First-principles data

Compound & System & Theory & Remark & Calculated band-centre energy of the second-lowest majority-spin gap-state band, referenced to the VBM [eV] & Calculated lower band edge of the next-to-lowest majority-spin impurity band in the gap, above E$_V$ [eV] & Calculated E$_{top}$ − E$_{VBM}$ of the second-lowest majority-spin impurity band in the gap [eV] & Filling of the second-lowest spin-majority impurity band within the gap [%] & on-site Mn contribution to the second-lowest majority-channel impurity band in the forbidden gap [%] & Neighbor-atom character around Mn of the second-lowest in-gap impurity band in the majority-spin channel [%] \\
\hline
3C-SiC (F-43m) with Mn on 3.12% of the C sites (1.5×10²¹ cm⁻³) & periodic array of neutral dopants, at the undoped r2SCAN lattice, site symmetry m, no spin-orbit coupling & DFT (r2SCAN) & not checked against measurements; another form is close in energy, and other methods may prefer it; the valence band edge is ill-defined & 0.96 & 0.89 & 1.04 & 100 & 73 & 4 \\